Computed values

DFT-r2SCAN predicts that F solute at the fcc Rh Σ5 (001) twist boundary (solute in place of Rh, solute density per area 1.38 nm⁻²) has a nearest-neighbor F-Rh distance (shortest) of 2.07 angstrom, a F solute Bader net charge of -0.68 e and a grain boundary expansion relative to the clean boundary, measured along the boundary normal of -0.02 angstrom.

PBEsol on r²SCAN+rVV10 geometries gives a freestanding (112̄0)-oriented film of wurtzite AlN (P63mc, 10 cation layers thick) (after adsorption of 1 H₂O per 27 Å² on each of the two surfaces) (remark: not checked against measurements; sensitive to the arrangement of H) an absolute electrostatic potential energy difference between the vacuum regions on either side of the slab of 0.00 eV.

r²SCAN with a full core hole gives the O atom (of those within 4 Å) whose 1s level changes most at an O vacancy (charge 0) in amorphous In-Ga-O with In:Ga = 1:1 (remark: such values missed their lab check; a learned potential made the glass; some sites may ionize in a larger cell; some sites aren't minima in HSE06; some sites include a lasting rearrangement of the glass) an O K-edge absorption centroid (528–548 eV, 1 eV broadening, calibrated to the measured ZnO peak, maximum over 16 sites) of 539.24 eV, a dispersion (1 s.d.) of oxygen K-edge X-ray absorption centroids across 16 sites of 0.36 eV, an E_onset(defect) − E_onset(defect-free) for the O K edge of the same atom, averaged over 16 sites of -0.25 eV, a shift of the O K-edge absorption threshold with respect to the same atom in the absence of the defect, minimum across 16 sites of -0.61 eV, a defect-induced shift of the O K-edge XAS onset for the same atom (highest of 16 sites) of 0.21 eV and a standard deviation (1σ) of the O K-edge absorption onset shift over 16 sites of 0.26 eV.

r²SCAN+rVV10 predicts that initially bare rutile TiO2(110), after adsorbing 7.8 HCl per nm² (1.15 nm² cell) (remark: a rebuilt layer, which a real surface needn't reach; sensitive to the slab's thickness) has a HOMO level of the slab's upper half relative to vacuum of -8.25 eV and a LUMO level of the upper half of the slab relative to vacuum of -6.36 eV.

r²SCAN on r²SCAN+rVV10 geometries predicts that WS₂ (2H polytype, P63/mmc) containing 3.7×10²⁰ Nb atoms per cm³ on 2% of its W lattice sites (ordered uncharged dopants in a bulk layered crystal, r2SCAN+rVV10-optimized lattice of the undoped material, spin-orbit effects ignored) (remark: not checked against measurements) has an energy of the conduction valley at 0.25 of the way from K to H relative to the band edge (undoped host) of 0.169 eV and a change on doping in the energy of the conduction valley at 0.25 of the way from K to H relative to the band edge of 0.008 eV.

LAK with a full core hole on r²SCAN geometries predicts that an O atom (neighbours Ga at 1.89 Å (which has 4 O), Ga at 1.91 Å (4 O), Zn at 2.08 Å (4 O), Zn at 2.14 Å (4 O); 2.8 Å from the defect) at an O vacancy (charge 0; the missing O was bonded to 2 Ga and 1 Zn; nearest metals Ga at 1.3 Å, Zn at 1.9 Å, Ga at 2.5 Å, Ga at 3.1 Å and Zn at 3.4 Å) in a-InGaZnO₄ (remark: such values missed their lab check; a learned potential made the glass) has an E_onset(with defect) − E_onset(without defect) for the same atom's O K-edge absorption of 0.03 eV and a ΔE_centroid (O K-edge XAS, relative to the same atom without the defect) of -0.19 eV.

optB88-vdW//r²SCAN+rVV10 gives the reaction Ru(dmbd)(CO)2* + H2 → Ru(dmbd)(CO)(H2)* + CO on β-Si3N4(0001) with 6.0 OH and 6.0 NH per nm², carrying the product of Ru(dmbd)(CO)3 → Ru(dmbd)(CO)2* + CO (1.50 nm² surface unit cell) (remark: not checked against measurements; the adsorbed and transition states count from slightly different forms of the surface; the reference surface relaxed to a lower form; the slab has a lower form) an activation energy from the adsorbed state of 1.70 eV.

HISS predicts that O interstitial in amorphous In-Ga-O (In:Ga = 3:1) (peroxo site, q = 0 geometry: d(O–Ga) = 2.07 Å, d(O–In) = 2.25 and 2.61 Å, d(O′–In) = 2.05 and 2.19 Å) (remark: a learned potential made the glass; not checked against measurements, and a related check on crystals missed; a single hole may be bound too weakly; one site in one model) has a U_eff of 0.01 eV.